Computed values

Q: What does r2SCAN meta-GGA give for a Ga atom (bonded to 5 O; 3.05 Å from the defect) at interstitial H (charge -1; as H on metal; nearest metals Ga at 1.6 Å, In at 2.1 Å, Ga at 3.0 Å, Ga at 3.0 Å and Ga at 3.3 Å) in amorphous indium gallium oxide with an atomic In:Ga ratio of 1:5 (remark: such values missed their lab check; a learned potential made the glass; usually not the lowest form at this charge)?
A: The quadrupole coupling C_Q of ⁷¹Ga is 23.2 MHz and the field-gradient asymmetry η is 0.69.

Task: estimate the PBE0-D3(BJ)/SMD//B3LYP-D4 result for F⁻-mediated scission, with NH4⁺ present, of the Ge-Ge σ bond in GeH2(OH)-GeH3 in water (cluster model of germanium) (with 3 additional explicit waters, etchant as a preformed complex at 1 M, direct adduct-free alternative to the lowest pathway located) (remark: this method missed its lab check; ωB97M-V's barriers for Ge and SiGe are far above those from measured etch rates).
Answer: Gibbs energy barrier at 25 °C (largest rise from the reactants or any minimum reached first) 123.2 kJ/mol

Task: estimate the r²SCAN+rVV10 result for the reaction N-GaCl2* + NH3 → N-GaCl(NH2)* + HCl (co-reactant's ligand exchange; following N-H* + GaCl3 → N-GaCl2* + HCl; the grafted Ga is bonded to one N and one NH2 of the surface) on GaN(10-10) with every surface Ga capped by one NH2 and every surface N by one H (slab area 0.99 nm² per cell).
Answer: highest occupied level of the slab (before the step, relative to vacuum) -5.79 eV, lowest unoccupied level of the slab (before the step, relative to vacuum) -3.22 eV, highest occupied level of the slab (after the step, with any gaseous product gone, relative to vacuum) -5.32 eV and lowest unoccupied level of the slab (after the step, with any gaseous product gone, relative to vacuum) -2.76 eV

Task: estimate the r²SCAN+rVV10 on r²SCAN geometries result for the recoil ejection of H from the surface of clean Si(100)-p(2×2) buckled-dimer surface after addition of 0.8 HBr per nm² (H recoil perpendicular to and away from the surface, site 0.63 Å below the outermost atom, 1 H–Si surface bond, cell area 1.18 nm², 0 K) (remark: the same calculation in r2SCAN missed its lab check on differences between elements' cohesive energies).
Answer: frozen-atom removal energy (to take neutral H far away with every atom frozen) 3.50 eV

Q: What does r²SCAN-D4/SMD//B3LYP-D4 give for the aqueous cleavage of the Zn-O bond of Zn(OH)(H2O)2-OZn(OH)(H2O)2 (a cluster model of an oxide of In, Ga, Zn or Sn, such as IGZO or ITO) by HF with H3O⁺ (3 more waters included explicitly, 1 mol dm⁻³ etchant with its components already associated, metal first takes up the new ligand) (remark: this method missed its lab check; the metal has fewer neighbors than in many solids, so may react far more easily than its film; the metal may hold too few waters; ωB97M-V's barriers on metals are below measured ones; forms with a further bridge, which can be much lower, were left out)?
A: The Gibbs energy barrier at 25 °C (largest rise from the reactants or any minimum reached first) is 32.5 kJ/mol and the log10 of the Eyring rate per bond in s⁻¹ (25 °C, 1 mol/L of preassociated etchant) is 7.1.

Q: What does transition-state theory on PBEsol with r²SCAN+rVV10's prefactor give for an individual S atom on the (110) surface of Cu (remark: the same calculation in r2SCAN+rVV10 missed its lab check on barriers)?
A: The rate per path of hopping in the easiest direction (25 °C) is 880000 s⁻¹, the rate per path of hopping in the easiest direction (100 °C) is 1.8e+07 s⁻¹, the rate per path of hopping in the easiest direction (250 °C) is 5.6e+08 s⁻¹ and the rate per path of hopping in the easiest direction (400 °C) is 3.8e+09 s⁻¹.

Task: estimate the r²SCAN with semicore states result for a Ga atom (bonded to 4 O at 1.82 to 1.83 Å) in amorphous In-Ga-Zn-O (In:Ga:Zn = 3:2:1) (melt-quench model no. 5, without defects) (remark: such values missed their lab check; a learned potential made the glass).
Answer: quadrupole coupling C_Q of ⁷¹Ga 8.6 MHz

Task: estimate the RPBE//r²SCAN+rVV10 result for the removal of one surface atom as SiO(g) on 4H-polytype SiC(000-1) with a single H on each top C atom, after it has adsorbed 12.2 O per nm² (0.98 nm^2 surface supercell) (remark: not checked against measurements; a rebuilt layer, which a real surface needn't reach; an upper bound; on the hexagonally stacked one of this polytype's two terraces).
Answer: removal energy (at the easiest site found, with any ligands taken from the surface) 9.74 eV

Task: estimate the rev-vdW-DF2//r²SCAN+rVV10 result for the reaction InCH3(g) → InCH3* (adsorption of a growth species) on adsorbate-free GaAs(001) with the c(4×4)α structure (periodic surface cell, 1.28 nm²) (remark: not checked against measurements; a bond of the slab itself opens).
Answer: adsorption energy (negative if bound) -1.81 eV

Q: What does RPBE//r²SCAN+rVV10 give for the etch step (*Ge)GeF3 + *Ge-F → *Ge + *Ge + GeF4(g) (GeF4 leaving, with a neighbour's F; once the site has reacted with 2 F2) on Ge(110), with one F on each top Ge atom (1.36 nm² cell) (remark: not checked against measurements; the atom is taken from another neighbour than the equation's)?
A: The reaction energy (to the separated products, at the best site found) is -1.71 eV.

Q: What does r²SCAN+rVV10 give for a neutral S atom on Si's site in H-covered Si(001)-2×1, strained by +3.0% in its plane (2.51 nm² cell) (remark: the dopant has lost some of that site's bonds)?
A: The mean length of the S atom's bonds to the host (in the sixth atomic layer) is 2.37 Å.

Task: estimate the HSE06 ΔSCF on r²SCAN+rVV10 geometries result for an F atom (in F6Mo; bonded to Mo; accepting an H bond from O; one of 5 alike) of reacted MoF6 (split into F5Mo (on Ge) and F (on Si)) on Si0.5Ge0.5(100) with every Si–Ge dimer saturated by OH (on Si) and H (on Ge), adjacent dimers in a row oppositely oriented (adsorption density 0.82 nm⁻²) (remark: not checked against measurements; one random arrangement of the alloy; other products may be lower; less sure, as electrons probably drifted into a level that the hole pulls down).
Answer: core-level F 1s binding-energy shift (relative to F bonded to Mo in gaseous MoF6) -4.15 eV

Q: What does RPBE//rev-vdW-DF2 give for the reaction NiCp(NO)* + H* → Ni(NO)* + CpH* on Ni/Si-terminated NiSi(010) (axes b < a < c) (remark: the path may rise further; only an estimate, as no saddle converged)?
A: The activation barrier from the separately adsorbed reactants is 1.33 eV.

Task: estimate the HSE06 on r²SCAN+rVV10 geometries result for 2H-phase MoTe2 (P63/mmc) with 12.5% substitution of Ta for Mo (dopant density 1.6×10²¹ cm⁻³) (bulk layered structure, periodically repeated neutral impurities, r2SCAN+rVV10 lattice of the pure host, spin-orbit coupling not included) (remark: not checked against measurements).
Answer: shift on doping of the lowest level into which the valence band edge splits (minority spin) -0.674 eV, spectral weight of the lowest level into which the valence band edge splits (minority spin) 7 %, shift on doping of the second-lowest level into which the valence band edge splits (minority spin) 0.228 eV and spectral weight of the second-lowest level into which the valence band edge splits (minority spin) 90 %

Task: estimate the r²SCAN-D4//ωB97X-D3(BJ) result for the homogeneous gas reaction in which Ti(CH3)Cl3 and Al(C2H5)3 swap ligands to yield Ti(C2H5)Cl3 and Al(C2H5)2(CH3) (remark: not checked against measurements).
Answer: transition-state enthalpy at 298 K (relative to the separated reactants, singlet path, step 2 of 2) -0.9 kJ/mol

Task: estimate the DFT (PBEsol) result for the complex formed by an oxygen vacancy and sulfur incorporated on the oxygen sublattice in anatase titanium dioxide (space group I41/amd, no. 141) (minimum-energy geometry along the jump path) (remark: a rival form or path lies close; not checked against measurements).
Answer: relaxation volume (charge +2, Fermi level at the valence band top) 12.0 Å³ and relaxation volume (charge +2, Fermi level at the conduction band bottom) 9.6 Å³

Task: estimate the G0W0@ωB97X-D3(BJ)//ωB97X-D3(BJ) result for gaseous Al(CH2tBu)Cl2 (name: dichloro(neopentyl)aluminium).
Answer: binding energy of occupied level 1 (counted from the highest, with levels of like energy grouped) 10.4 eV

Q: What does rev-vdW-DF2 give for the Si/Ti-terminated (210) face of TiSi with one copper atom substituted at a top-layer silicon site (a > c > b) (remark: this method missed its lab check on pure metals)?
A: The substitution energy (Cu taken from solid Cu, Si returned to solid Si) is 2.00 eV and the segregation energy (from the like site 5.0 Å deep, negative if this site is favored) is 0.67 eV.

Task: estimate the DD-r²SCAN result for Si on Al's site next to a vacancy of Al in wurtzite AlN (space group P63mc) (net spin 1 μB at charge -1 and 0 μB at charge -2, in a metastable form at charge -1) (remark: from an extrapolated curve; such barriers missed their lab check, and real ones can be far lower).
Answer: classical capture barrier from the configuration-coordinate curves (hole capture at charge -2) 1.92 eV

Task: estimate the r²SCAN+rVV10 result for the band of the torsion of OH bonded to Hf (one mode per cell) at the reacting site after the step Hf-O-H* + AlMe3 → Hf-O-AlMe2* + CH4 (earlier: HfCl4 binds at O-H and loses Cl as HCl, then H2O replaces the grafted group's Cl with OH, releasing HCl (three times)) on hydroxylated α-cristobalite SiO2(101) (single silanols, 4.9 OH/nm²) (supercell cross-section 1.6 nm²) (remark: not checked against measurements; the product may have lower forms; less sure, as it couples to atoms that were held).
Answer: infrared intensity (per cell, field normal to the surface) 23 km/mol

Q: What does HSE06 hybrid DFT give for N3≡Ga• + SH near the polar-face SiO2/GaN interface (distance from interface 1 0.6 Å, within GaN, (0001) Ga-face in contact with SiO2) (remark: one site in one model; the site was built around H, so may be tight; a lower structure may be missing; the passivant also bonds to other atoms; its depth differs with its charge; not checked against measurements)?
A: The binding energy (positive if bound) relative to a free SH radical (Fermi level at the VBM of GaN) is 1.08 eV.

Q: What does DD-r²SCAN give for the complex formed by yttrium incorporated on the zirconium sublattice and magnesium incorporated on the hafnium sublattice in ordered Hf0.5Zr0.5O2 (space group Pc, no. 7) (ordered phase of the alloy, minimum-energy defect configuration at each q) (remark: the pair may not be bound; its two charges lie on unlike sites or axes; not checked against measurements)?
A: The transition level above valence band (-1/-3) is 1.64 eV, the pressure coefficient of the transition level's height above the valence band (-1/-3) is 9 meV/GPa and the pressure coefficient of the transition level's depth below the conduction band (-1/-3) is 5 meV/GPa.

Q: What does r2SCAN meta-GGA give for the nearest metal to an H on metal at an O vacancy holding one H (charge -1; with two electrons trapped on metals) in amorphous In-Ga-Zn-O (In:Ga:Zn = 1:1:4) (remark: such values missed their lab check; a learned potential made the glass; most sites may ionize in a larger cell; some sites include a lasting rearrangement of the glass; most sites are probably less stable than at charge +1)?
A: The size of the quadrupole coupling C_Q of ⁶⁷Zn (mean over 16 sites where that is Zn) is 22.6 MHz, the size of the quadrupole coupling C_Q of ⁶⁷Zn (lowest of 16 sites where that is Zn) is 6.7 MHz, the size of the quadrupole coupling C_Q of ⁶⁷Zn (highest of 16 sites where that is Zn) is 50.2 MHz, the scatter (1σ) of the size of the quadrupole coupling C_Q of ⁶⁷Zn (over 16 sites where that is Zn) is 10.5 MHz, the size of the quadrupole coupling C_Q of ⁶⁷Zn (mean over the 3 sites where it's bonded to 2 O and 1 H) is 35.9 MHz and the size of the quadrupole coupling C_Q of ⁶⁷Zn (mean over the 12 sites where it's bonded to 3 O and 1 H) is 19.8 MHz.

Q: What does PBEsol with a finer k-mesh on r²SCAN+rVV10 geometries give for a shorted capacitor of wurtzite Al0.67Sc0.33N (0001) between Pt(111) electrodes (8 cation planes thick, ordered alloy with zigzag chains of the rarer cation, fcc Pt strained to fit the film, abrupt single-domain model, with 1 N removed and 1 O added for each outermost cation at its top interface, polarized toward the top interface) (remark: not checked against measurements; includes any change in the interface's reconstruction)?
A: The energy change from the stoichiometric interface (relative to N2 and O2 at 0 K, uncorrected) is -2.98 eV per N replaced.

Task: estimate the rev-vdW-DF2 result for CH3 on Al/Cu-terminated θ-CuAl2(101) (remark: this method missed its lab check).
Answer: adsorption energy (negative if bound) -2.19 eV and formation energy (against CH4(g) and H2(g)) 0.27 eV

Q: What does harmonic transition-state theory on rev-vdW-DF2 give for the reaction ScCp3* → Sc(cyclo[CCHCHCHCH])Cp2* + H* on Al/Sc-terminated Al3Sc(111) precovered with 3.4 C2H5 per nm² (cell cross-section 2.03 nm^2) (remark: this method missed its lab check on clean surfaces' barriers; the surface itself rearranges; the layer rearranges into a higher form than its reference, and a lower one may exist; any barrier to entering the layer is left out; may be too fast, as any rise to the separated fragments isn't counted)?
A: The log10 of the reaction probability per collision from the gas (300 °C, if the layer doesn't block it) is -4.4.

Q: What does harmonic transition-state theory on RPBE//rev-vdW-DF2 give for the reaction Al(CH3)(Cp)* → Al(CH3)* + (Cp)* on Al/Co-terminated CoAl(110) (remark: an adsorbate's ring lies on the surface, and has nearly left its metal; may include the slab's own magnetism)?
A: The log10 of the forward rate constant in s⁻¹ (200 °C) is 9.3, the log10 of the forward rate constant in s⁻¹ (300 °C) is 10.0 and the log10 of the forward rate constant in s⁻¹ (400 °C) is 10.6.

Task: estimate the PBEsol ΔSCF on r²SCAN+rVV10 geometries result for a surface Ti atom (bonded to 8 Si, and to Cl of the adsorbate; 0.1 Å above the adsorbate-free surface's top heavy atom; one of 2 alike) beside reacted SOCl2 (split into S (on Si and Ti), O (on Si and Ti) and 2 × Cl (on Ti)) on bare C54-TiSi2(001) (coverage 0.64 per nm²) (remark: its lab check passed, but had no case like this; the thin slab distorts; the surface is metastable, as it has a lower form; its calibration, in a metal, may not carry over; other products may be lower).
Answer: core-level Ti 2p3/2 binding energy (from the Fermi level, calibrated to one measured line) 454.16 eV

Q: What does r²SCAN ΔSCF on r²SCAN+rVV10 geometries give for a C atom (in C4H10N; bonded to 3 H and C; one of 2 alike) of the adsorbed product of the step SiH2(NEt2)2 → SiH2(NEt2)* + NEt2* on bare TiN (100) substrate (adsorption density 0.86 nm⁻²) (remark: its lab check passed, but had no case like this; the program warned about the relaxation's electronic state; the product may have lower forms; the hole is probably overscreened in this small cell)?
A: The core-level C 1s binding energy (from the Fermi level, calibrated to one measured line) is 285.83 eV.

Task: estimate the rev-vdW-DF2 result for the reaction Rh(Me-amd)(CO)2* + O* → Rh(CH3NC(CH3)NCH2)(CO)2* + OH* on Rh(111) precovered with 10.2 O per nm² (1.57 nm² cell, Me-amd: N,N'-dimethylacetamidinate) (remark: this method missed its lab check on clean surfaces' barriers; the barrier may be too high, as the path starts above the reactants' lowest state; the clean surface's cell may differ in width; it binds differently on the clean surface).
Answer: energy of the transition state less that on the clean surface, both relative to the gas 2.72 eV

Q: What does BEEF-vdW on rev-vdW-DF2 geometries give for an ordered monolayer of the carboxylic acid C7HF5O2 (R-COOH → RCOO* + ½ H2, R = pentafluorophenyl) on clean iridium (111) surface (remark: not checked against measurements; a thicker slab probably binds a little more strongly; a small difference, which magnifies errors)?
A: The reaction energy per added molecule (on going from 2.62 to 3.14 per nm², negative if favourable) is -0.8 eV and the reaction energy per added molecule (on going from 3.14 to 3.93 per nm², negative if favourable) is -2.2 eV.

Q: What does HSE06 at r²SCAN's lattice give for the complex formed by silicon incorporated on the zirconium sublattice and hafnium incorporated on the zirconium sublattice in m-zirconia (C1-symmetric defect with net charge -1)?
A: The mean distance from Si to 3 O neighbours (for the defect's Si) is 1.668 Å.